DFT results

amorphous In-Zn oxide (In:Zn = 1:5), O atom (neighbours Zn at 1.90 Å (which has 3 O), Zn at 1.92 Å (4 O), Zn at 2.01 Å (4 O), Zn at 2.04 Å (4 O); 2.4 Å from the defect) at an O vacancy (charge +2; the missing O was bonded to 4 Zn; nearest metals Zn at 1.9 Å, Zn at 2.3 Å, Zn at 2.3 Å, Zn at 2.6 Å and Zn at 3.1 Å), 1 eV broadening, energy scale calibrated to ZnO's measured peak
functional: LAK with a full core hole on r2SCAN geometries
remark: not checked against measurements; a learned potential made the glass
O K-edge absorption cross section at the 1st of 3 peaks: 0.89 Mb
O K-edge absorption cross section at the 2nd of 3 peaks: 0.73 Mb
O K-edge absorption cross section at the 3rd of 3 peaks: 0.55 Mb